Calculated properties

MgY2CoC (magnesium yttrium cobalt carbide) (P4/mmm, No. 123), Pd_Co, 1 in 6 by rev-vdW-DF2 → DOS within ~0.4 eV of E_F 0.634 states/eV per atom
intermetallic Rh5In6 (Immm, No. 71), Pb_In (12-fold site), 8.33% Pb by GGA-PBEsol → DOS within ~0.4 eV of E_F 0.448 states/eV per atom
intermetallic Ta5Mo4Fe (P4/mmm, No. 123), Vac_Fe^×, 40-atom cell by GGA-PBEsol → DOS within ~0.4 eV of E_F 0.722 states/eV per atom, spin polarization near the Fermi level 1.14 %, maximum local spin moment 0.825 μ_B
intermetallic ScPt9Sn2 (P4/mmm, No. 123), Bi_Sn, 1 in 4 by r²SCAN → DOS within ~0.4 eV of E_F 0.410 states/eV per atom
Ni3Si (Pm-3m), Pd substituting for Si, 1 in 8 by r2SCAN+rVV10 → DOS within ~0.4 eV of E_F 0.750 states/eV per atom, spin polarization near the Fermi level -28.09 %, net spin magnetization integrated over the cell 3.918 μ_B, maximum local spin moment 0.188 μ_B
BaNb4O6 (barium niobium oxide) (P4/mmm, No. 123), Ag_Nb (5-fold site), 1 in 16 by GGA-PBEsol → DOS within ~0.4 eV of E_F 0.246 states/eV per atom
intermetallic Zr3Co2Ag (P4/mmm, No. 123) by HSE12s (remark: doubtful: the cells may be in different spin or electronic states, so their differences needn't come from the stated change) → DOS within ~0.4 eV of E_F 0.748 states/eV per atom
intermetallic Ti3Al (I4/mmm, No. 139), Vac_Al^×, 36-atom cell by r2SCAN+rVV10 → DOS within ~0.4 eV of E_F 1.043 states/eV per atom
W2TiVO8 (P2/m) by GGA-PBEsol (remark: not the ground state) → DOS within ~0.4 eV of E_F 0.505 states/eV per atom, spin polarization near the Fermi level 5.36 %, maximum local spin moment 1.275 μ_B
ordered Sn0.5Si3.5C (Cm, No. 8) by GFN1-xTB (tight binding) → DOS within ~0.4 eV of E_F 0.104 states/eV per atom
intermetallic Hf6Fe5Ni (C2/m, No. 12), Co_Fe (site 2 of 3), 1 in 10 by r²SCAN (remark: doubtful: the cells may be in different spin or electronic states, so their differences needn't come from the stated change) → DOS within ~0.4 eV of E_F 0.562 states/eV per atom, net spin magnetization integrated over the cell 5.803 μ_B
intermetallic BaAgSn (P4/nmm, No. 129) by TPSS → DOS within ~0.4 eV of E_F 0.658 states/eV per atom
intermetallic CoNi2Ga6 (P-3m1, No. 164), Au_Ni, 1 in 8 by HSE → DOS within ~0.4 eV of E_F 0.387 states/eV per atom
YScGe4 (yttrium scandium germanide) (P2/c, No. 13) by r2SCAN+SOC → DOS within ~0.4 eV of E_F 0.372 states/eV per atom
La3CuAl3Si2 (lanthanum copper aluminum silicide) (P31m, No. 157), In_Si, 1 in 6 by SOGGA → DOS within ~0.4 eV of E_F 0.491 states/eV per atom
Hf4MoWSi4 (hafnium molybdenum tungsten silicide) (P4/m, No. 83) by r2SCAN+SOC → DOS within ~0.4 eV of E_F 0.303 states/eV per atom, Hf2WSi2–Hf2MoSi2 mixing energy (P4/mbm endmembers as reference) 0.291 meV atom⁻¹